According to AM05, PtNiSi2 (#31) (+1% [010] uniaxial strain) has a D(E) averaged from about 0.2 eV below to about 0.2 eV above EF of 0.262 states/eV per atom. At the DFT-PBEsol level, InAlN2 (#8) (ε_biax = +1.6% in the (001) plane) shows a lattice constant a of 12.37 Å, a lattice constant b of 3.357 Å, a c of 7.822 Å, a density of 5.397 g/cm^3, an average nearest-neighbor distance ⟨dNN⟩ of 1.968 Å and a shortest Al–neighbor distance in the first coordination shell of 1.853 Å. At the DFT-PBE level, Li2AgTl (Fm-3m) shows an E_f of -0.23 eV/atom. According to DFT-PBEsol, HfMnZn (#40) has a net spin moment of 0.00 Bohr magnetons per atom. At the GFN1-xTB (tight binding) level, Sn4Ge3Si3 (#44) (+1.5% strain along [001], no Poisson relaxation) shows a strain energy of 1.611 meV per atom and a stress along the uniaxial loading direction (positive for tension) of 1.296 GPa. According to DFT-PBEsol, InGaAl2N4 (#39) has a density of 5.180 g/cm^3, an average nearest-neighbor distance ⟨dNN⟩ of 1.929 Å, a lattice constant a of 6.470 Å, a lattice constant b of 6.414 Å and a c of 9.100 Å. According to PET-OMAD-S (machine-learned potential), AuInSn2 (#99) has a bulk modulus B0 of 61 GPa. According to DFT (LDA), a sheet of Al2SeS has a reciprocal of the direction-averaged inverse hole effective mass of 3.098 m_e. According to DFT-PBEsol, LuRuB (#189) (ε_biax = +2% in the (0001) plane) has a strain perpendicular to the (0001) plane of -1.867 %. According to DFT-PBE, 2H-silicon carbide has a reciprocal of the direction-averaged inverse hole effective mass of 0.706 m_e. Experimentally, SiC (6H, P63mc) has a hole mass of 1 m_e (single overall value). According to DFT-r2SCAN, KNaH2 (#123) (remark: doubtful; without LO-TO splitting) has a highest phonon wavenumber at q = 0 (without LO–TO splitting) of 841 1/cm. According to DFT-PBE, Fe2Ni2O (#65) has a D(E) averaged from about 0.2 eV below to about 0.2 eV above EF of 0.677 states/eV per atom, a spin polarisation near the Fermi level of -55.91 % and a largest local spin magnetic moment μ_spin of 2.934 Bohr magnetons.